a single Ru adatom at a B step (with a triangular microfacet) of Ru(0001), with Co in every third edge site was studied in DFT-PBEsol (remark: functionals disagree on its spin; the added element's arrangement is assumed), where its E(step foot) − E(terrace) equals -0.620 eV.
Within optB88-vdW//r2SCAN+rVV10, the reaction [C4H7O]* + Mo(NtBu)2(NMe2)2 → NMe2* + [C4H7O]Mo(NtBu)2(NMe2)* (Mo(NtBu)2(NMe2)2 = bis(tert-butylimido)bis(dimethylamido)molybdenum) at a full inhibitor layer of butanal (bound by butanal → C4H7O* + ½ H2; 5.6 per nm²), less one molecule per cell, on bare TiN(100) (1.78 nm² cell) (remark: not checked against measurements; an unconfirmed saddle) is found to have an ETS relative to the separated reactants of 1.25 eV and an activation energy Ea referenced to the adsorbed state of 2.32 eV.
Within rev-vdW-DF2//r2SCAN+rVV10, the reaction 1/2 Cl2(g) → Cl(surface) on AlN(10-10) slab, initially bare, with Cl surface coverage of 6.5 atoms per square nanometre (surface area of 0.93 nm² per cell) (remark: not checked against measurements; a rebuilt layer, which a real surface needn't reach) is found to have a mean ΔE_rxn from zero up to this coverage of -2.15 eV and a mean ΔE_rxn from 4.3 nm⁻² up to this coverage of -2.71 eV.
Within PBEsol on r2SCAN+rVV10 geometries, Ga-substituted rutile TiO2 with interstitial lithium (8-f.u. supercell, 2 Ga_Ti, 2 Li_i) (minimum-energy configuration among those examined, no residual stress, sp. gr. C2, rutile parent-cell axes (a ≤ b)) (remark: this method missed its lab check; functionals give different forms of the rutile cell) is found to have an electronic dielectric constant along a of 5.23, an optical dielectric constant along the b axis of 5.11 and an optical-frequency dielectric constant for E ∥ c of 6.51.
Within scalar-relativistic ωB97M-V, a single gas-phase pair of neutral V and Kr atoms (lowest-lying state found, measured from the free-atom dissociation limit) (remark: not checked against measurements) is found to have a V(r = 0.25 Å) of 8776.5 eV, a V(r = 0.3 Å) of 5756.1 eV, a V(r = 0.35 Å) of 3993.5 eV, a V(r = 0.4 Å) of 2726.6 eV, a V(r = 0.45 Å) of 1917.6 eV and a V(r = 0.5 Å) of 1394.9 eV.
An O atom (neighbours Ga at 1.89 Å (which has 4 O), Zn at 1.91 Å (4 O), In at 2.13 Å (5 O); 2.3 Å from the defect) at an O vacancy (charge +2; the missing O was bonded to 1 In, 1 Ga and 1 Zn; nearest metals In at 2.3 Å, Zn at 2.5 Å, Ga at 2.7 Å, In at 3.4 Å and In at 3.5 Å) in amorphous In-Ga-Zn oxide (In:Ga:Zn = 1:1:4) was studied in r2SCAN ΔSCF (remark: not checked against measurements; a learned potential made the glass; without the cell's charged background, about 0.2 eV higher per unit of positive charge), where its core-electron binding energy shift ΔCEBE of O 1s from the O mean in the defect-free film equals 0.13 eV.
Within DFT-r2SCAN, the 11 O atoms (those within 4 Å of the defect) at an O vacancy holding one H (charge -1; as H on metal; the missing O was bonded to 2 In and 2 Ga; nearest metals Ga at 2.1 Å, In at 2.4 Å, Ga at 2.4 Å, In at 2.8 Å and In at 3.2 Å) in amorphous InGaZnO4 (cooled at 270 K/ps) (remark: not checked against measurements; a learned potential made the glass; it may ionize in a larger cell; metals trap two of the electrons, and in HSE06 such forms are almost never as stable as charge +1; includes a lasting rearrangement of the glass; without the cell's charged background, about 0.2 eV higher per unit of positive charge) is found to have a mean initial-state ΔEB(O 1s) relative to the same atoms with no defect of -0.25 eV.
Within harmonic transition-state theory on RPBE//rev-vdW-DF2, SiClI3_ads → SiI3_ads + Cl_ads on silicon-terminated tetragonal MoSi2(112) (remark: the barrier may be far too high, as the path may not begin at the reactant's lowest pose; DFT didn't follow the whole path; an earlier saddle may be higher) is found to have a log10(k_rev/s⁻¹) at 300 °C, per site at unit coverages of 1.1 and a log10 of the reaction probability per gas-surface collision at 300 °C of -5.4.
An O atom (neighbours Ga at 1.98 Å (which has 5 O), Ga at 2.04 Å (5 O), Zn at 2.11 Å (4 O), In at 2.15 Å (5 O); 2.53 Å from the defect) at an O vacancy holding one H (charge +1; as H on metal; the missing O was bonded to 1 In, 1 Ga and 1 Zn; nearest metals Zn at 1.7 Å, In at 2.1 Å, Ga at 2.5 Å, Ga at 3.0 Å and Zn at 3.6 Å) in non-crystalline In–Ga–Zn oxide with [In]:[Ga]:[Zn] = 2:1:1 was studied in DFT-r2SCAN (remark: such values missed their lab check; a learned potential made the glass; includes a lasting rearrangement of the glass), where its C_Q(¹⁷O) equals 3.40 MHz and its quadrupole asymmetry parameter η equals 0.56.
conversion of the ring species cyclo[CCHCH(O)CHCH]* to cyclo[CCCH(O)CHCH]* with release of H* onto Mo(321) was studied in harmonic transition-state theory on rev-vdW-DF2 (remark: this method missed its lab check on barriers), where its log10 kf(200 °C) in s⁻¹ equals 11.2, its log10 kf(300 °C) in s⁻¹ equals 11.7, its log10 kf(400 °C) in s⁻¹ equals 12.0 and its log10(k_rev/s⁻¹) at 300 °C, per site at unit coverages equals 3.4.
vacancy-compensated Y-doped Pca2₁ Hf0.5Zr0.5O2, Y on 6.25% of cation sites and vacancies on 1.56% of O sites ((001) film, -1% biaxial strain, Hf15Zr15Y2O63 SQS cell, homogeneous polarization switching with polar and spacer layers interchanged) was studied in DFT-r2SCAN (remark: not checked against measurements), where its ΔEsw (switching barrier) equals 51.2 meV per formula unit, its energy difference between the reversed and initial states at fixed dopant positions equals 20.0 meV per formula unit and its Ps along c (ΔP/2) equals 49.9 μC cm⁻².
Within RPBE on rescaled r2SCAN cells, Ru46W28N26, amorphous phase (equal spin-up and spin-down densities imposed) (remark: not checked against measurements; a learned potential made the glass) is found to have a material density of 12.65 g/cm3.
The band of the rock of CH3 bonded to Si (mixed with the antisymmetric Si-C stretch of CH3 bonded to Si; the 3rd highest in wavenumber of 3 such; 3 modes per cell) at the reacting site after the step Si-H* + SiMe3(NMe2) → Si-SiMe3* + HNMe2 on Si(111), with one H on each top Si atom (1.2 nm² cell) was studied in r2SCAN+rVV10 (remark: the product may have lower forms), where its relative weight of the specified vibration in the band equals 66 %.
Within DFT-PBEsol, Al-doped ferroelectric orthorhombic ZrO2 (Pca2_1, 12.5% of cation sites) with charge-compensating vacancies on 3.12% of the O sites and the dopants successively filling adjacent cation planes perpendicular to the a axis (zero external stress, Zr28Al4O62 periodic cell, one domain, index 1 for the long axis and 3 for the polar axis, pointing along P relative to fluorite) (remark: not checked against measurements; the polar phase is strongly distorted) is found to have an elastic modulus C11 of 297 GPa, an elastic modulus C22 of 362 GPa, an elastic modulus C33 of 365 GPa, an elastic modulus C23 of 132 GPa, an elastic modulus C13 of 105 GPa and an elastic modulus C12 of 136 GPa.
the loss of H⁺ from NH2OH to give NH2O⁻ in water (ligand, in any protonation state: hydroxylamine) was studied in PBE0-D3(BJ)/SMD//B3LYP-D4 with no outer waters and a literature proton hydration energy (remark: the same calculation in ωB97M-V/SMD missed its lab check; the method's mean absolute error on like measurements is 3.8 log units), where its pKa (25 °C) equals 27.1.
Within r2SCAN+rVV10, tricarbonyl(1,3-cyclohexadiene)ruthenium adsorbed on amorphous HfO2 with 6.7 OH per nm² (1.19 nm² cell) (remark: not checked against measurements; one patch of a glass that a learned potential made) is found to have a molecular adsorption energy, E(surface + molecule) − E(surface) − E(molecule) of -1.05 eV.
Within DFT-r2SCAN, Pt on Co's site in fluorite-type CoSi2 (Fm-3m) (remark: not checked against measurements) is found to have a principal value of the isotropic elastic dipole tensor, P (positive = expansive) of 11.2 eV.
a 3-atom W cluster on bare α-MoO3(010) (unreacted with the surface) was studied in DFT-PBEsol (remark: the same calculation in r2SCAN+rVV10 missed its lab check; an atom lies within the surface; may include a change of the surface itself; rests on an intact structure that is metastable against reacting with the surface; the flat form isn't level), where its energy of the heaped or upright form less the flat-lying form equals -0.47 eV.
Within r2SCAN ΔSCF on r2SCAN+rVV10 geometries, a B atom (in BCl2; bonded to 2 Cl, and to N of the surface) of reacted BCl3 (split into BCl2 (on N) and Cl (on Ga)) on bare, unpassivated (10-10) GaN (coverage = 1.01/nm2) (remark: its lab check passed, but had no case like this; other products may be lower; less sure, as electrons probably drifted into a level that the hole pulls down) is found to have a B 1s core-electron binding energy (CEBE) from the adsorbate-free substrate's vacuum level on a scale anchored to one measured line of 197.62 eV.
Within HSE06 on r2SCAN geometries, an O atom (bonded to 3 In; 2.79 Å from the defect) at an O vacancy holding two H (charge +2; as one H on metal and a hydroxyl; the missing O was bonded to 4 In; nearest metals In at 2.0 Å, In at 2.3 Å, In at 2.4 Å, In at 3.0 Å and In at 3.7 Å) in amorphous In2O3 (remark: such values missed their lab check; a learned potential made the glass) is found to have a C_Q(¹⁷O) of 5.78 MHz.
Within PBEsol at r2SCAN's lattice, C on Si's site next to a vacancy of Si in 4H-SiC (P63mc) (4H polytype, charge -1, Cs symmetry) (remark: the ground state's spin is unsure) is found to have a d_min(C–C) at the defect of 1.565 Å.
CaZn11 (I41/amd) (r2SCAN structure) was studied in DFT-HSE06, where its a-axis ρ₀λ figure of merit in the constant-mean-free-path approximation equals 21.8 ×10⁻¹⁶ Ω m², its c-axis ρ₀λ figure of merit in the constant-mean-free-path approximation equals 26.0 ×10⁻¹⁶ Ω m² and its ρλ product (constant mean free path, from the direction-averaged conductivity) equals 23.1 ×10⁻¹⁶ Ω m².
Within scalar-relativistic LDA, a single gas-phase pair of neutral C and F atoms (lowest-lying state found, measured from the free-atom dissociation limit) (remark: not checked against measurements) is found to have a V(r = 0.05 Å) of 11170.9 eV, a V(r = 0.07 Å) of 7150.1 eV, a V(r = 0.1 Å) of 4283.0 eV, a V(r = 0.125 Å) of 3013.4 eV, a V(r = 0.15 Å) of 2210.4 eV and a V(r = 0.2 Å) of 1298.5 eV.
Phosphorus replacing silicon (P_Si) in β-Si3N4 (No. 176) (charge 0, spin 1/2, about C1 symmetry, nucleus: P with 4 N at 1.67 to 1.81 Å, part of the defect and with the most spin) was studied in DFT-HSE06 (remark: this charge is never the stable one; the isotropic part lacks core polarization), where its ³¹P HFC Axx (principal value of smallest magnitude) equals 593 MHz, its middle principal phosphorus-31 HFC value by magnitude equals 594 MHz and its largest-magnitude principal value of the ³¹P hyperfine tensor equals 962 MHz.